TiSi2 (space group Fddd), molybdenum atoms randomly occupying titanium lattice sites, concentration 19% on the titanium sublattice, 6.2 per 100 sites overall, frozen ions, orientationally averaged by LDA + Kubo-Greenwood on PBEsol geometries (remark: the extrapolation to zero broadening is over 20% unsure) => ρ_0 48.7 micro-ohm cm, ρ_res/c (c = defect concentration) 7.9 μΩ cm per % of sites
Ru (space group P63/mmc), randomly placed Zr atoms on Ru sites, 6.2 per 100 lattice sites, atoms at rest, averaged over directions by PBEsol + Kubo-Greenwood => ρ_0 27.4 micro-ohm cm, ρ_res/c (c = defect concentration) 4.4 μΩ cm per % of sites